With LAK on r2SCAN geometries, we obtain for a Ga atom (bonded to 4 O; 3.90 Å from the defect) at an O vacancy holding one H (charge -1; as H on metal; the missing O was bonded to 1 Ga and 2 Zn; nearest metals Zn at 1.3 Å, Zn at 2.0 Å, Ga at 2.7 Å, Ga at 3.2 Å and Ga at 3.4 Å) in amorphous gallium-zinc oxide (1:2 Ga:Zn) (remark: such values missed their lab check; a learned potential made the glass; metals trap two of the electrons, and in HSE06 such forms are almost never as stable as charge +1) a C_Q (e²qQ/h) of ⁷¹Ga of 10.3 MHz. Calculations on one impact of a neutral 50 eV Ar atom on HfO2(-111) (monoclinic, clean surface) (incident at 55° from the normal, on a line that passes 1.49 Å from O 0.6 Å below the top and 0.70 Å from Hf 0.9 Å below the top, slab at 0 K) with r2SCAN molecular dynamics (remark: one trajectory, not a mean) yield a max. Ar depth relative to the highest host atom (positive below, negative above) of 0.16 Å, a closest-approach distance r_min of the projectile to any hafnium atom of 1.56 Å, a closest-approach distance r_min of the projectile to any oxygen atom of 1.57 Å, a highest recoil energy among the slab's oxygen atoms of 7.78 eV and a highest recoil energy among the slab's hafnium atoms of 9.54 eV. Calculations on a Ga atom (bonded to 4 O; 2.70 Å from the defect) at an O vacancy (charge +2; the missing O was bonded to 3 In and 1 Ga; nearest metals In at 2.4 Å, In at 2.5 Å, Ga at 2.7 Å, In at 2.7 Å and Ga at 3.2 Å) in amorphous indium-gallium oxide (1:1 In:Ga) with r2SCAN (remark: such values missed their lab check; a learned potential made the glass; the structure isn't a minimum in HSE06) yield a C_Q (e²qQ/h) of ⁷¹Ga of 18.3 MHz and an asymmetry parameter of the nuclear quadrupole interaction of 0.87. With r2SCAN ΔSCF on HSE06 geometries, we obtain for an O atom (bonded to 2 In at 2.13 to 2.15 Å and 2 Hf at 2.18 to 2.25 Å; 2.3 Å from the defect's centre; 0.3 Å into the amorphous In2O3 from the interface) at an O vacancy (charge +2; 1.3 Å into the amorphous In2O3 from the interface) in a stack of a-HfO2/a-In2O3 stack (remark: atoms' shifts narrowly missed their lab check; one small model of the interface; includes a wider rearrangement of the stack) an O 1s chemical shift from the average binding energy in the bulk-like region of the amorphous In2O3 in the absence of the defect of 0.75 eV.